Calculated properties

Q: What does r²SCAN give for Pd5Ag2Bi2 (C2/m)?
A: The states at Fermi level with spin-orbit coupling is 0.52 per eV per atom.

Task: estimate the r²SCAN+rVV10 result for C6H12N2O5S (P-1).
Answer: energy above hull 134 meV/atom, cohesive energy 4.44 eV/atom and density 1.74 g/cm³